DFT results

crystal & space group & case & theory & result \\
\hline
Hf2Si & P-62m & (10-10) surface, 6.3 Å film & SevenNet-l3i5 (machine-learned potential) & surface energy γ 1.7 J/m^2 \\
disodium peroxide (0 1 0) surface & Immm & film 14.5 angstroms in thickness & r2SCAN+rVV10 & IP 4.0 eV \\
TiPt8 & I4/mmm & (100) surface, 16.6 Å film & DFT-r2SCAN & electronic density of states near the Fermi level (within about 0.2 eV) 0.983 states/eV per atom \\
Ti$_5$In$_2$Sn intermetallic & I4/mmm & (1 0 0) facet, film 6.2 angstroms in thickness & DFT-HSE06 & electronic density of states near the Fermi level (within about 0.2 eV) 0.821 states/eV per atom \\